compound, case, functional, remark, result
two-atom system of uncharged Si and Pb in free space, "lowest electronic state found, relative to the separate atoms", scalar-relativistic Hartree-Fock, "not checked against measurements; lacks spin-orbit coupling, which matters here", interaction energy (1.6 Å apart) 12.53 eV; interaction energy (1.8 Å apart) 5.487 eV; interaction energy (2 Å apart) 1.649 eV; interaction energy (2.2 Å apart) -0.016 eV
two-atom system of uncharged Ca and Ta in free space, "lowest electronic state found, relative to the separate atoms", scalar-relativistic MP2, "not checked against measurements; lacks spin-orbit coupling, which matters here", interaction energy (1.6 Å apart) 10.54 eV; interaction energy (1.8 Å apart) 4.562 eV; interaction energy (2 Å apart) 1.969 eV; interaction energy (2.4 Å apart) 0.265 eV
an isolated pair of neutral P and Sb atoms, "lowest electronic state found, relative to the separate atoms", scalar-relativistic MP2, not checked against measurements, interaction energy (0.7 Å apart) 508.5 eV; interaction energy (0.8 Å apart) 308.2 eV; interaction energy (0.9 Å apart) 192.5 eV; interaction energy (1 Å apart) 124.6 eV; interaction energy (1.1 Å apart) 82.78 eV; interaction energy (1.2 Å apart) 55.40 eV
an isolated pair of neutral Rh and Ta atoms, "lowest electronic state found, relative to the separate atoms", scalar-relativistic CCSD(T), "not checked against measurements; lacks spin-orbit coupling, which matters here", interaction energy (1.2 Å apart) 77.64 eV; interaction energy (1.3 Å apart) 44.68 eV; interaction energy (1.4 Å apart) 24.34 eV; interaction energy (1.5 Å apart) 11.86 eV; interaction energy (1.6 Å apart) 4.298 eV; interaction energy (1.8 Å apart) -2.714 eV